First-principles data

Al on 2-plane GaP on Si(110) by PBEsol => log10 of the gap-state density at midgap 13.68 per eV and cm², work of separation W_sep 1.92 J/m2
Ca–GaAs(110) junction with 3 ML of MgS inserted at the interface by PBEsol => log10 of the gap-state density at midgap 12.61 per eV and cm², work of separation W_sep 1.34 J/m2